Computed values

Within r²SCAN+rVV10, a film of TiN(001) on rock salt-type KBr(001) is found to have an interface spacing of 3.11 Å.
BaNd2O4 in Pnma was studied in DFT (r2SCAN), where its Frohlich coupling strength for holes equals 6.20.
Within DFT (r2SCAN), 197Au Mössbauer spectroscopy of ZrAuZnSn in Pmmm is found to have a quadrupole splitting ΔE_Q of Au of 1.92 mm/s, an Au-site V_zz of 18.0 ×10²¹ V/m² and an Au quadrupolar asymmetry parameter η_Q of 0.20.
FeSn2F6 in P-1 was studied in r²SCAN+U+rVV10, where its rms displacement of F along the a axis at 298 K equals 0.145 Å, its RMS atomic displacement (F, b axis, 298 K) equals 0.134 Å and its rms thermal displacement of F atoms parallel to c at 298 K equals 0.135 Å.
Within r²SCAN with HSE06 band edges, a niobium atom occupying a titanium lattice site (NbTi) in La2TiO5 in Pnma (in the growth limit that most favours this defect) is found to have a defect formation energy E^f for a mid-gap Fermi level of -1.03 eV.
Within r²SCAN + spin-orbit coupling, YCr2SiC in Cmcm is found to have an orbital magnetic moment of chromium with spins along the a axis of -0.011 μ_B and an orbital contribution to the Cr magnetic moment with spins oriented along the c axis of -0.011 μ_B.
Within DFT (r2SCAN), La3FeAlS7 in P63 is found to have a lowest magnon propagation speed of 0.84 km s⁻¹.
Rb3Ce3USe8 in R-3m was studied in r²SCAN+rVV10, where its E_coh equals 4.78 eV atom⁻¹ and its D_calc equals 4.95 g/cm³.